Computed values

* Bi2O2Te [I4/mmm, no. 139]: r2SCAN+D4 V/N 20.1 Å^3/atom